- otherwise H-covered Si(001)-2×1, strained by −3.0% in its plane, reaction Cl* + H* → HCl(g) (recombinative desorption) at the two atoms of one dimer (Si-Cl and Si-H), 2.22 nm² cell: transition-state theory on HSE06-D3(BJ)//r2SCAN+rVV10 (remark: r2SCAN+rVV10 missed its lab check on barriers; the products lie above the transition state; the saddle may be that of another motion) log10 of the rate constant of crossing the barrier in s⁻¹ (400 °C) -5.5, log10 of the rate constant of crossing the barrier in s⁻¹ (600 °C) -0.8, log10 of the rate constant of crossing the barrier in s⁻¹ (800 °C) 2.1, log10 of the rate constant of crossing the barrier in s⁻¹ (1000 °C) 4.1
- OH-terminated α-cristobalite SiO2(101), 4.9 single SiOH/nm², reaction O-H* + SiH2I2 → O-SiH2I* + HI (first ligand exchange), 1.63 nm² surface cell: transition-state theory on r2SCAN+rVV10 (remark: this method missed its lab check on barriers) log10 of the rate constant of crossing the barrier in s⁻¹ (from the adsorbed state, 300 °C) 5.9, log10 of the rate constant of crossing the barrier in s⁻¹ (from the adsorbed state, 400 °C) 6.7
- otherwise clean Si0.5Ge0.5(001)-2×1, strained to the lattice of Si (−2.0%), reaction BH* → B* + H* (decomposition of an adsorbed fragment; the group's H moves to a surface Ge atom that is bonded to its site) bridging neighbouring atoms of two dimers in one row (Si and Si), 2.36 nm² cell: transition-state theory on HSE06-D3(BJ)//r2SCAN+rVV10 (remark: r2SCAN+rVV10 missed its lab check on barriers; one random arrangement of the alloy; the reference surface relaxed to a lower form; the surface rearranged as it relaxed) log10 of the rate constant of crossing the barrier in s⁻¹ (400 °C) -2.3, log10 of the rate constant of crossing the barrier in s⁻¹ (600 °C) 1.3, log10 of the rate constant of crossing the barrier in s⁻¹ (800 °C) 3.6, log10 of the rate constant of crossing the barrier in s⁻¹ (1000 °C) 5.2